DFT results

Q: What does r2SCAN meta-GGA give for Nb5N6 (P63/mcm)?
A: The thermal expansion at 300 K (a) is 5.9 ppm/K, the thermal expansion at 300 K (b) is 5.9 ppm/K and the thermal expansion at 300 K (c) is 6.7 ppm/K.

Task: estimate the r2SCAN meta-GGA result for ZnGeN2 (I-42d).
Answer: thermal expansion at 300 K (a) 5.3 ppm/K, thermal expansion at 300 K (b) 5.3 ppm/K and thermal expansion at 300 K (c) 2.7 ppm/K